{"formula": "hydroxylated m-HfO2(-111) with 2.3 terminal and 2.3 bridging OH groups per nm²", "case": "band of the skeletal bend at Mo bonded to Cl and four O (mixed with the skeletal bend at Hf bonded to seven O; one mode per cell) at the reacting site before the step O-H* + O-MoO2Cl* → (O)2MoO2* + HCl (earlier: MoO2Cl2 binds at O-H and loses Cl as HCl), 1.3 nm² cell", "xc": "PBEsol", "remark": "such values missed their lab check in r2SCAN+rVV10; other bonds also changed, which the equation doesn't show; less sure, as it couples to atoms that were held", "harmonic wavenumber [cm^-1]": 291}
{"formula": "hydroxylated (101) face of α-cristobalite SiO2 with 4.9 OH nm⁻² present as single silanols", "case": "band of the antisymmetric C-H stretch of CH2 bonded to C and O (the lower in wavenumber of 2 such; one mode per cell) at the reacting site after the step O-HfCl3* + glycol → O-HfCl2(OCH2CH2OH)* + HCl (earlier: HfCl4 binds at O-H and loses Cl as HCl), 1.6 nm² cell", "xc": "rev-vdW-DF2", "remark": "such values missed their lab check in r2SCAN+rVV10; the product may have lower forms", "harmonic wavenumber [cm^-1]": 2968}
{"formula": "Si(100)-(2×1)-H phase with all dimers doubly occupied as H–Si–Si–H", "case": "band of the skeletal bend at N bonded to two C and Hf (mixed with the skeletal bend at Hf bonded to three N and Si; the 2nd highest in wavenumber of 3 such; one mode per cell) at the reacting site after the step Si-H* + Hf(NEt2)4 → Si-Hf(NEt2)3* + HNEt2, 1.2 nm² cell", "xc": "PBEsol", "remark": "the product may have lower forms", "harmonic wavenumber [cm^-1]": 465}
{"formula": "β-Si3N4(0001) with 6.0 NH2 and 6.0 NH per nm²", "case": "band of the C-O stretch of CO bonded to Ru (the higher in wavenumber of 2 such; one mode per cell) at the reacting site after the step Ru(dmbd)(CO)3 → Ru(dmbd)(CO)2* + CO (dmbd = 2,3-dimethylbutadiene), 1.5 nm² cell", "xc": "rev-vdW-DF2", "remark": "such values missed their lab check in r2SCAN+rVV10; the product may have lower forms", "harmonic wavenumber [cm^-1]": 1953}
{"formula": "surface-hydroxylated α-Al2O3(0001) with bridge-bonded OH at an areal density of 15.3 nm⁻²", "case": "band of the symmetric Si-O stretch of O bonded to C and Si (the lower in wavenumber of 2 such; one mode per cell) at the reacting site after the step O-H* + SiPh(OMe)3 → O-SiPh(OMe)2* + MeOH, 1.4 nm² cell", "xc": "PBEsol", "remark": "such values missed their lab check in r2SCAN+rVV10; the product may have lower forms", "harmonic wavenumber [cm^-1]": 658}